| Crystal | Space group | System | Method | Remark | Result |
|---|---|---|---|---|---|
| hydrolysis of the Ge–O bond of Ge(OH)3-OSiH3 (a cluster model of SiGe oxide) in aqueous solution | - | 6 additional explicit water molecules, pure water, associative mechanism | r²SCAN-D4/SMD//B3LYP-D4 | this method missed its lab check; in ωB97M-V/SMD it lies below a neighboring minimum, so is no barrier from that side | ΔG‡(TS1) vs. separated reactants (Ge–O formation, 25 °C) 17.4 kJ mol⁻¹; ΔG of TS2 vs. separated reactants (H transfer, 25 °C) 14.3 kJ mol⁻¹ |
| rock-salt MgO | - | nearest-neighbor B_Mg–Na_Mg pair, charge -1, Cs symmetry, local vibrational mode: the 2nd highest of 3 | RPBE at r²SCAN's lattice | its lab check passed, but had no case like this | harmonic vibrational frequency 742 cm-1 |
| aminated m-HfO2(001) with 3.8 bridging NH2/nm² and 3.8 bridging OH/nm² | - | B atom (bonded to 3 Cl, and to O of the surface) of intact adsorbed BCl3, adsorbed at a surface density of 0.95 × 10¹⁴ per cm² | r²SCAN ΔSCF on r²SCAN+rVV10 geometries | not checked against measurements; the surface is metastable, as it has a lower form | B 1s XPS peak shift in binding energy, referenced to B with 3 bonded Cl neighbours in BCl3 vapour -2.69 eV; initial-state component of the B 1s binding energy shift with respect to B coordinated by 3 Cl atoms in gaseous BCl3 -1.29 eV; final-state contribution to the B 1s core-level shift relative to B bonded to 3 Cl in gas-phase BCl3 -1.40 eV |
| Ta4N3 | I4/mmm, #139 | fluorine trapped by the nitrogen vacancy, most favorable of the nonequivalent N sites, F surrounded by 5 Ta and 4 N, counting the cost of creating the vacancy, chemical potentials of F from gaseous F2 and of N from its elemental phase | RPBE on rescaled r²SCAN geometries | not checked against measurements | solution energy without ZPE correction 0.85 eV; solution energy including r2SCAN zero-point energy 0.88 eV |
| MoSi2 | I4/mmm, #139 | Mg_i diffusion | optB86b-vdW on r²SCAN geometries | not checked against measurements; may not be converged with the cell's size | solution energy at the highest saddle point, relative to bulk Mg 7.42 eV |
| β-Si3N4(0001) with 6.0 OH and 6.0 NH per nm² | - | surface O atom (bonded to Si, and to Hf of the adsorbate; 0.2 Å above the adsorbate-free surface's top heavy atom) beside reacted HfCp(NMe2)3 (turned into C11H24HfN3 (with H from the slab, on O)), coverage 0.67 per nm² | PBEsol ΔSCF on r²SCAN+rVV10 geometries | its lab check passed, but had no case like this; the surface is metastable, as it has a lower form; other products may be lower | binding energy Eb of the oxygen 1s level with respect to the vacuum level of the surface without adsorbates (calibrated to one measured line) 535.60 eV |
| dissociation of adsorbed CHCHN into C2H2* and N* on Al-terminated NiAl(100) | - | - | rev-vdW-DF2 | a much lower path may exist | length of the breaking C-N bond in the transition state 1.81 Å; modulus of the imaginary harmonic frequency of the transition structure on a rigid slab 241 cm-1; q_ads(TS), net Bader charge -3.52 e; zero-point energy contribution to the forward activation barrier -0.09 eV |
| gaseous RuH(iPr-amd)(CO) | - | name: carbonyl(N,N'-diisopropylacetamidinato)hydridoruthenium | ωB97M-V//ωB97X-D3(BJ) | not checked against measurements | ionization energy (adiabatic) 6.62 eV |
| amorphous In-Zn oxide (In:Zn = 2:1) | - | O atom (bonded to 3 In and 1 Zn at 2.10 to 2.20 Å), defect-free, quenched sample 4 | LAK on r²SCAN geometries | such values missed their lab check; a learned potential made the glass | C_Q(¹⁷O) 1.44 MHz |
| wurtzite GaN with Zn on 16.7% of the cation sites and Ge on 16.7% of the cation sites | - | stress-free, one quasi-random Ga32Zn8Ge8N48 cell, uniform polarization reversal through the layered hexagonal structure | LDA | the same calculation in r2SCAN+rVV10 missed its lab check; real films switch at far lower fields | intrinsic coercive field from the maximum slope of the switching path, forward 40.3 MV/cm; intrinsic coercive field from max. dE/dP along the path, backward switching 40.3 MV/cm |
| amorphous In-Ga-O with In:Ga = 1:2 | - | O atom (bonded to 1 In and 2 Ga; 2.66 Å from the defect) at an O vacancy (charge 0; the missing O was bonded to 3 Ga; nearest metals Ga at 1.5 Å, In at 2.2 Å, Ga at 2.8 Å, Ga at 2.9 Å and Ga at 3.4 Å) | HSE06 on r²SCAN geometries | such values missed their lab check; a learned potential made the glass | C_Q(¹⁷O) 5.06 MHz |
| amorphous Ga-Zn-O with Ga:Zn = 1:5 | - | O atom (neighbours Zn at 1.77 Å (which has 2 O), Zn at 1.91 Å (4 O), Zn at 1.92 Å (4 O); 3.07 Å from the defect) at an O vacancy (charge +2; the missing O was bonded to 1 Ga and 2 Zn; nearest metals Ga at 1.8 Å, Zn at 2.1 Å, Zn at 2.5 Å, Zn at 3.2 Å and Zn at 3.6 Å), broadened by 1 eV, energy scale aligned to the experimental peak of ZnO | LAK with a full core hole on r²SCAN geometries | not checked against measurements; a learned potential made the glass | oxygen K-edge photoabsorption cross section at peak 1 of 3 0.78 Mb; σ_peak (O K-edge, 2nd of 3 peaks) 0.78 Mb; absolute height of the 3rd of 3 oxygen K-edge absorption peaks 0.51 Mb |
| H interstitial in amorphous In-Hf-O (In:Hf = 5:1) | - | - | HISS | a learned potential made the glass; not checked against measurements | between-sample standard deviation of the +1/-1 thermodynamic transition level, with each charge state at its energetically most favorable site and the -1 state restricted to the hydride 0.12 eV |
| a Ge vacancy with added 3 H near the interface of pseudomorphic Si0.5Ge0.5 on Si(001) | - | 3.5 Å into the Si0.5Ge0.5 from interface 1 | r2SCAN | one site in one model; not checked against measurements | defect passivation energy with a reservoir of H2 molecules and a mid-gap Fermi level in Si0.5Ge0.5 (negative for an exothermic reaction) -1.33 eV |
| adsorbed NiCl2 on Al-terminated Ni2Al3(10-11) | - | - | RPBE//rev-vdW-DF2 | the same calculation in rev-vdW-DF2 missed its lab check | adsorption energy, with more negative values meaning stronger binding -4.56 eV; formation energy w.r.t. Ni(s) + HCl(g) + H2(g) -3.60 eV |
| CoSi | P2_13, #198 | boron trapped by the cobalt vacancy, B uptake from B2H6 with H2 evolution, at a site bordered by 3 Co and 4 Si, counting the cost of creating the vacancy by moving one Co to its elemental phase | PBEsol on rescaled r²SCAN geometries | not checked against measurements | solution energy without ZPE correction 3.90 eV; solution energy including r2SCAN zero-point energy 3.55 eV |
| gaseous TiCl3(OtBu) | - | name: (tert-butoxo)trichlorotitanium | G0W0@ωB97X-D3(BJ)//ωB97X-D3(BJ) | not checked against measurements | binding energy of occupied level 13 counted down from the HOMO, degenerate levels counted once 16.8 eV; binding energy of occupied level 14 counted down from the HOMO, degenerate levels counted once 19.3 eV; binding energy of occupied level 15 counted down from the HOMO, degenerate levels counted once 23.2 eV; binding energy of occupied level 16 counted down from the HOMO, degenerate levels counted once 24.2 eV; binding energy of occupied level 17 counted down from the HOMO, degenerate levels counted once 24.9 eV; binding energy of occupied level 18 counted down from the HOMO, degenerate levels counted once 25.4 eV |
| normal spinel MgAl2O4 | - | Be_Mg center | HSE06 | a charge may not be stable | luminescence band width at 300 K for capture of an electron by the defect with charge +1 0.88 eV |
| P_Si + H near the Si4O5N2/Si(001) interface | - | 1.0 angstroms inside the silicon from interface 1 | r2SCAN | one site in one model; not checked against measurements | binding energy referenced to interstitial hydrogen 5.5 Å inside the silicon (positive when bound, Fermi level at the silicon valence band edge) 0.74 eV; binding energy relative to interstitial H at a depth of 5.5 Å in the Si (positive if bound) with the Fermi level at Si midgap 1.50 eV; energy released on capture of an interstitial H atom from 5.5 Å inside the Si (EC − EF = 0 in Si) 1.95 eV |
| a-HfO2 on a-InGaZnO4 | - | O atom (bonded to 3 Hf at 2.09 to 2.22 Å and 1 Zn at 2.17 Å; 1.5 Å into the amorphous HfO2 from the interface) in a stack | PBEsol ΔSCF on HSE06 geometries | atoms' shifts narrowly missed their lab check; one small model of the interface | O 1s CLS vs. mean BE inside a-HfO2 0.37 eV; initial-state O 1s CLS (vs. a-HfO2 interior average) 0.41 eV; core-hole screening contribution to the O 1s shift with respect to the average line in the interior of the amorphous HfO2 -0.04 eV |
| C dangling bond (backed by three Si, a C adatom over a second-layer C) near the interface of SiO2 on the polar faces of 4H-SiC (model 2) | - | 0.5 Å into the amorphous SiO2 from interface 1, the Si face, (0001), of 4H-SiC against SiO2, total charge 0, reaction: C• + H2 → C-H + H | r²SCAN+rVV10 | one path at one site in one model; the released atom ends up bonded, not free; the same calculation in HSE06 missed its lab check | initial-state energy on the reaction path, measured from the bare neutral dangling bond and isolated H2 0.30 eV; ETS relative to neutral DB + H2(g) 0.55 eV; final-state energy, EFS, with the bare neutral dangling bond and H2 in the gas phase as the energy zero -2.33 eV |
| amorphous In-Ga-Zn-O (In:Ga:Zn = 1:1:2) | - | O atom (bonded to 2 In and 2 Ga; to 1 In and 2 Ga without the defect; 3.05 Å from the defect) at an O vacancy (charge +2; the missing O was bonded to 1 In and 2 Zn; nearest metals Zn at 2.0 Å, Zn at 2.4 Å, In at 2.7 Å, Ga at 3.1 Å and Ga at 3.5 Å) | r2SCAN | such values missed their lab check; a learned potential made the glass | C_Q(¹⁷O) -3.64 MHz; asymmetry parameter η of the electric field gradient tensor 0.56 |
| diamond cubic Si | - | nearest-neighbor Pt_Si–Te_Si pair, spin-polarized, total moment 1 μB at charge state +1 and 0 μB at charge state 0 | DD-r²SCAN | the spin is unsure | (+1/0) defect level above the top of the valence band 0.62 eV; (+1/0) defect level below the bottom of the conduction band 0.52 eV |
| the gas-phase ion-pair formation e⁻ + NbF5(NHMe2) → NbF4(NHMe2)⁺ + F⁻ + e⁻ | - | - | B2GP-PLYP-D3(BJ)//ωB97X-D3(BJ) | not checked against measurements | minimum energy thermochemically required for the reaction at 0 K 8.99 eV |